Simulation summary

An O atom (neighbours Zn at 1.88 Å (which has 3 O), In at 2.04 Å (3 O), In at 2.08 Å (5 O); 2.81 Å from the defect) at an O vacancy holding one H (charge 0; as H on metal; the missing O was bonded to 1 In, 1 Ga and 2 Zn; nearest metals Ga at 1.9 Å, Zn at 2.4 Å, Zn at 2.5 Å, In at 2.9 Å and Ga at 3.4 Å) in a-InGaZnO4 model prepared by cooling at 270 K/ps was studied in HSE06 on r²SCAN geometries (remark: a learned potential made the glass; this form is never the stable one in HSE06), where its net s spin on the atom (in its PAW sphere) equals 0.004 electrons and its net p spin on the atom (in its PAW sphere) equals 0.048 electrons.